[HSE] SiO2 on 4H-SiC(1-100), O atom (bonded to 1 H at 1.00 Å and 1 Si at 1.61 Å with an angle of 112°; bonded to the added H; 2.0 Å into the amorphous SiO2 from the interface) at interstitial H (charge -1; 1.2 Å into the amorphous SiO2 from the interface) in a stack (remark: one small model of the interface; its carriers may lie in a trap of the stack's own; the H stays a proton, with its electrons on the stack's own atoms): intrinsic-atomic-orbital (IAO) charge of O (ground state) = -0.87 e